Computed values

Compound	Space group	Theory	Result
NiZrN2	R-3m	r2SCAN	computed least direct gap 0.96 eV
GeSe3	P-1	r²SCAN+rVV10	energy of formation -0.15 eV per atom